| crystal | case | functional | remark | result |
|---|---|---|---|---|
| regular Hf–O bond near the interface between amorphous SiO<sub>2</sub> and amorphous HfO<sub>2</sub> on top of it | 2.1 Å into the amorphous HfO2 from interface 1, total charge 0, reaction: among the atoms of Hf-O + NH3, a step that breaks Hf-O, Hf-O, Hf-O, Hf-O, Hf-O, Hf-O, Hf-O and N-H and forms Hf-O, Hf-N, Hf-O and O-H | HSE06 | one path at one site in one model; a more direct path may be much lower; an end point may not be fully relaxed; more than one step, with one saddle converged; not checked against measurements | forward activation energy 2.54 eV; E<sub>a</sub>,rev 0.06 eV |
| C3≡Si• dangling bond near the SiO<sub>2</sub>/4H-SiC polar-face interfaces, model 3 | 0.6 Å into the 4H-SiC from interface 1, the Si face, (0001), of 4H-SiC against SiO2, total charge +1, reaction: Si-H + H on an anion → bare Si + H2 | r2SCAN | one path at one site in one model; the reactants have a lower arrangement; the same calculation in HSE06 missed its lab check | forward activation energy 0.72 eV; ΔE = E<sub>final</sub> − E<sub>initial</sub> 0.25 eV |
| Si(110)/SiO<sub>2</sub> system | Si dangling bond (backed by three Si, a centre of the Pb family) near the interface, 0.7 Å into the Si from interface 2, total charge 0, reaction: Si• + H2 → Si-H + H | HISS | one path at one site in one model; the bonds that change differ from those named; the released atom ends up bonded, not free; the same calculation in HSE06 missed its lab check | forward activation energy 1.07 eV; E<sub>a</sub>,rev 0.64 eV; ΔE = E<sub>final</sub> − E<sub>initial</sub> 0.44 eV |
| Si_3≡Si• centre near the interface of SiO<sub>2</sub> on Si<sub>0.75</sub>Ge<sub>0.25</sub>(001) strained to Si | 0.8 Å into the Si0.75Ge0.25 from interface 2, total charge 0, reaction: Si-H → H in one of that atom's back bonds | HSE06 | one path at one site in one model; this method missed its lab check | forward activation energy 1.74 eV; E<sub>a</sub>,rev 0.31 eV; ΔE = E<sub>final</sub> − E<sub>initial</sub> 1.43 eV |